HexSH adsorbed on bare Mo(110) (coverage 0.89 per nm², intact) was studied in vdW-DF2 (remark: at best metastable, as a reacted form is lower in r2SCAN+rVV10), where its shortest bond from adsorbate S to surface Mo equals 2.55 Å.